{"compound": "amorphous Ga-Zn mixed oxide with a molar Ga-to-Zn ratio of 1:5", "system": "Ga atom (neighbours O at 1.82, 1.86 and 1.93 Å; nearest metal Zn at 2.57 Å; 1.89 Å from the defect) with the most spin in its sphere at an O vacancy holding one H (charge 0; as H on metal; the missing O was bonded to 1 Ga and 2 Zn; nearest metals Zn at 1.6 Å, Ga at 1.9 Å, Zn at 1.9 Å, Zn at 3.1 Å and Zn at 3.5 Å)", "method": "LAK on r2SCAN geometries", "remark": "a learned potential made the glass; it may ionize in a larger cell; this form is never the stable one in HSE06", "N_s↑ − N_s↓ in the atom's PAW sphere [electrons]": 0.112, "p-electron spin moment of the atom within its PAW sphere [electrons]": 0.118, "on-site d spin population (PAW sphere) [electrons]": 0.011}
{"compound": "amorphous mixed oxide of indium, gallium and zinc in the atomic proportions 3:1:2", "system": "Zn atom (neighbours O at 1.95, 1.96 and 1.96 Å; nearest metal Ga at 2.89 Å; 1.72 Å from the defect) at an O vacancy with one H 3.6 Å away (charge 0; as H on metal; the missing O was bonded to 3 In and 1 Ga; the metals nearest to the vacant site are Zn at 1.7 Å, Ga at 1.8 Å, In at 2.5 Å, Zn at 2.9 Å and Zn at 3.5 Å)", "method": "HSE06 on r2SCAN geometries", "remark": "a learned potential made the glass; this form is never the stable one in HSE06", "N_s↑ − N_s↓ in the atom's PAW sphere [electrons]": 0.038, "p-electron spin moment of the atom within its PAW sphere [electrons]": 0.043, "on-site d spin population (PAW sphere) [electrons]": 0.008}
{"compound": "amorphous Ga-Zn mixed oxide with a molar Ga-to-Zn ratio of 5:1", "system": "Ga atom (neighbours O at 1.79, 1.87 and 1.94 Å; nearest metal Ga at 3.01 Å; 1.7 Å from the defect) at an O vacancy (charge +1; the missing O was bonded to 3 Ga; nearest metals Ga at 1.5 Å, Ga at 1.7 Å, Ga at 3.0 Å, Ga at 3.2 Å and Ga at 3.6 Å)", "method": "LAK on r2SCAN geometries", "remark": "a learned potential made the glass; this form is never the stable one in HSE06", "N_s↑ − N_s↓ in the atom's PAW sphere [electrons]": 0.039, "p-electron spin moment of the atom within its PAW sphere [electrons]": 0.060, "on-site d spin population (PAW sphere) [electrons]": 0.016}
{"compound": "amorphous Ga-Zn oxide (Ga:Zn = 1:1)", "system": "Ga atom (neighbours O at 1.82, 1.82, 1.86 and 1.91 Å; nearest metal Zn at 3.08 Å; 4.43 Å from the defect) at an O vacancy (charge +1; the missing O was bonded to 2 Ga and 1 Zn; nearest metals Ga at 1.6 Å, Ga at 2.0 Å, Zn at 2.4 Å, Zn at 3.1 Å and Zn at 3.2 Å)", "method": "DFT (r2SCAN)", "remark": "a learned potential made the glass; this form is never the stable one in HSE06", "N_s↑ − N_s↓ in the atom's PAW sphere [electrons]": 0.002, "p-electron spin moment of the atom within its PAW sphere [electrons]": 0.003, "on-site d spin population (PAW sphere) [electrons]": 0.001}
{"compound": "amorphous In-Ga mixed oxide with a molar In-to-Ga ratio of 1:5", "system": "H atom (neighbours Ga at 1.51 Å (which has 3 O), In at 2.17 Å (6 O); nearest O at 2.13 and 2.40 Å) at an O vacancy with one H 3.3 Å away (charge 0; as H on metal; the missing O was bonded to 3 Ga; the metals nearest to the vacant site are Ga at 1.4 Å, Ga at 1.8 Å, Ga at 2.2 Å, Ga at 3.2 Å and Ga at 3.6 Å)", "method": "HSE06 on r2SCAN geometries", "remark": "a learned potential made the glass; this form is never the stable one in HSE06", "N_s↑ − N_s↓ in the atom's PAW sphere [electrons]": 0.002}